DFT results

Task: estimate the HSE12 result for ordered Ag2HgSi0.5Ge0.5STe3 (Cm) (remark: doubtful: it includes the strain energy of another functional's geometry).
Answer: ΔH_mix relative to Ag2HgGeSTe3 (Cm) and Ag2HgSiSTe3 (Cm) -0.061 meV/atom